With r²SCAN+D3(BJ), we obtain for BiSb7 [R3m, no. 160] a bulk modulus of 39 GPa.